{"compound": "rhombohedral bismuth iodide", "expt.": "formation enthalpy -150 kJ/mol (298 K)", "method": "PET-OMAD-S+D3(BJ) (machine-learned potential)", "energy of formation [eV/atom]": -0.83}
{"compound": "Cu3Pt2", "space_group": "No. 166", "method": "PET-MAD-S 1.6 (machine-learned potential)", "energy of formation [eV/atom]": -0.05}
{"compound": "titanium(IV) sulfide (TiS2)", "space_group": "No. 164", "expt.": "formation enthalpy -407.1 kJ/mol, or -1.406 eV/atom (hexagonal, 298 K)", "method": "PBE+D3(BJ)", "energy of formation [eV/atom]": -1.43}
{"compound": "diindium pentatelluride (In2Te5)", "space_group": "No. 87", "expt.": "In2Te5 (phase not stated): formation enthalpy -175.3 kJ/mol (298.15 K)", "method": "PBE", "remark": "doubtful: it includes the strain energy of another functional's geometry", "energy of formation [eV/atom]": -0.20}
{"compound": "α-lead monoxide", "space_group": "No. 129", "expt.": "formation enthalpy -219 kJ/mol, or -1.13 eV/atom (α, tetragonal)", "method": "PBEsol", "remark": "doubtful: it includes the strain energy of another functional's geometry", "energy of formation [eV/atom]": -1.14}
{"compound": "MoO6Ta2V", "space_group": "No. 146", "method": "r2SCAN", "energy of formation [eV/atom]": -2.38}
{"compound": "Ga3In3P5Sb", "space_group": "No. 6", "method": "PBE", "energy of formation [eV/atom]": -0.23}
{"compound": "Tl3Al3Se5Te", "space_group": "Cm", "method": "SevenNet-0+D3(BJ) (machine-learned potential)", "energy of formation [eV/atom]": -0.43}
{"compound": "Cd2SSe", "space_group": "Cm", "method": "MACE-MPA-0+D3(BJ) (machine-learned potential)", "energy of formation [eV/atom]": -0.63}
{"compound": "ordered Zr0.5Ti0.5GeSi", "space_group": "No. 5", "method": "optB86b-vdW", "remark": "doubtful: it includes the strain energy of another functional's geometry", "energy of formation [eV/atom]": -0.50}
{"compound": "ordered Cs0.8Rb0.2F", "space_group": "No. 12", "method": "PBE", "energy of formation [eV/atom]": -2.67}
{"compound": "Zn2SeTe", "space_group": "P3m1", "method": "PBE", "energy of formation [eV/atom]": -0.55}
{"compound": "vacancy-ordered double perovskite rubidium hexachlorostannate(IV)", "space_group": "No. 225", "expt.": "formation enthalpy -1529 kJ/mol (single crystal, 298 K)", "method": "r²SCAN+D3(BJ)-ATM", "energy of formation [eV/atom]": -1.82}
{"compound": "titanium(III) oxybromide (TiOBr)", "space_group": "No. 59", "method": "SevenNet-0 (machine-learned potential)", "remark": "doubtful: it includes the strain energy of another functional's geometry", "energy of formation [eV/atom]": -2.21}
{"compound": "S2Se4Sn3", "space_group": "No. 8", "method": "r²SCAN+rVV10", "remark": "doubtful: it includes the strain energy of another functional's geometry", "energy of formation [eV/atom]": -0.47}
{"compound": "NbO2", "space_group": "P63/mmc", "system": "sheet, 1 layer", "method": "PBE", "remark": "doubtful: it includes the strain energy of another functional's geometry", "energy of formation [eV/atom]": -2.18}
{"compound": "TiGeO4", "space_group": "I41md", "method": "LAK", "remark": "doubtful: it includes the strain energy of another functional's geometry", "energy of formation [eV/atom]": -2.60}
{"compound": "ordered GaTe0.25Se0.25S0.5", "space_group": "No. 156", "method": "optB88-vdW", "energy of formation [eV/atom]": -0.57}
{"compound": "CoGeNiSi", "space_group": "No. 4", "method": "PBE", "energy of formation [eV/atom]": -0.33}
{"compound": "ordered Sn0.5Ge0.5Se2", "space_group": "No. 10", "system": "two-dimensional crystal, 1-layer-thick film", "method": "optB86b-vdW", "remark": "doubtful: it includes the strain energy of another functional's geometry", "energy of formation [eV/atom]": -0.14}
{"compound": "ordered In0.5Ga0.5Sb0.5As0.5", "space_group": "No. 160", "method": "PBE+D3(BJ)", "remark": "doubtful: it includes the strain energy of another functional's geometry", "energy of formation [eV/atom]": -0.07}
{"compound": "Mg14SiGeN12", "space_group": "I222", "method": "PBEsol", "remark": "doubtful: it includes the strain energy of another functional's geometry", "energy of formation [eV/atom]": -0.80}
{"compound": "Cu3Ni", "space_group": "Pm-3m", "method": "BLYP", "remark": "doubtful: it includes the strain energy of another functional's geometry", "energy of formation [eV/atom]": 0.08}
{"compound": "AgBr3Cl3InRb2", "space_group": "No. 42", "method": "PBEsol", "energy of formation [eV/atom]": -1.31}
{"compound": "Al2GaIn3N6", "space_group": "No. 157", "method": "r2SCAN", "energy of formation [eV/atom]": -0.59}
{"compound": "ordered Hf0.75Zr0.125Ti0.125N", "space_group": "No. 8", "method": "r2SCAN", "remark": "doubtful: it includes the strain energy of another functional's geometry", "energy of formation [eV/atom]": -1.93}
{"compound": "platinum(IV) sulfide (PtS2)", "space_group": "No. 205", "expt.": "PtS2 (P-3m1): formation enthalpy -108.8 kJ/mol", "method": "MACE-MPA-0 (machine-learned potential)", "energy of formation [eV/atom]": -0.10}
{"compound": "As4Ga7Sb3", "space_group": "No. 146", "method": "PBEsol", "remark": "doubtful: it includes the strain energy of another functional's geometry", "energy of formation [eV/atom]": -0.20}
{"compound": "C2HfSi", "space_group": "No. 156", "method": "PBEsol", "energy of formation [eV/atom]": -0.06}
{"compound": "Ba2O12PbSrTi4", "space_group": "No. 8", "method": "PBEsol", "energy of formation [eV/atom]": -3.03}
{"compound": "Ga4AlSb5", "space_group": "Imm2", "method": "LDA", "remark": "doubtful: it includes the strain energy of another functional's geometry", "energy of formation [eV/atom]": -0.15}
{"compound": "Ca2O5STi2", "space_group": "No. 38", "method": "PBE", "energy of formation [eV/atom]": -2.87}